Computed values

## CoPtSi₂ (cobalt platinum silicide) (No. 26)
optB88-vdW results
electronic DOS in a window of about ±0.2 eV centered on the Fermi energy: 0.231 states/eV per atom

## NbP (niobium phosphide) (No. 109)
PET-OMat-S (machine-learned potential) results
E_f: -0.98 eV/atom

## PtNi3Al4 (Pm)
DFT-PBEsol results
mean distance between the Al site and its first-shell neighbors: 2.528 Å

## CsNaSe (F-43m)
SCAN results
remark: doubtful
mh* (harmonic average over directions): 2.360 m_0

## Ba₂SrTi₃O₉ (barium strontium titanium oxide) (No. 123), under uniaxial strain of -3% in the [100] direction
DFT-PBEsol results
calculated electronic band gap: 1.74 eV

## TiGe (F-43m)
SevenNet-l3i5 (machine-learned potential) results
remark: doubtful: the cell is unstable against strain in DFT
c11: 38.60 GPa
c12: 35.59 GPa
c44: -1.07 GPa

## ZrSnS2Se2 (Cm), +2.4% biaxial strain in the (100) plane, other dimensions held
PBE+D3(BJ) results
remark: doubtful
electronic DOS in a window of about ±0.2 eV centered on the Fermi energy: 0.194 states/eV per atom

## CaPb₃I₈ (calcium lead iodide), 2D sheet
RPBE results
E_vac − E_VBM: 6.57 eV

## hexagonal close-packed Al, under biaxial strain of -1.6% in the (0001) plane
SevenNet-l3i5 (machine-learned potential) results
remark: without LO-TO splitting
highest-frequency Γ mode without LO–TO splitting: 259 1/cm

## ordered InCl₀.₅I₀.₅ (No. 38)
WC results
mh* (harmonic average over directions): 0.312 m_0

## B20 NiSi, uniaxial [110] strain of +3%, laterally clamped
AM05 results
electronic DOS in a window of about ±0.2 eV centered on the Fermi energy: 0.338 states/eV per atom
ΔE vs. the undeformed cell: 8.370 meV/atom
uniaxial stress (tension positive): 7.601 GPa

## Mg₃PAs (No. 25), under biaxial strain of +3% in the (010) plane
WC results
ΔE vs. the undeformed cell: 12.09 meV/atom
mean in-plane normal stress in the tension-positive convention: 2.835 GPa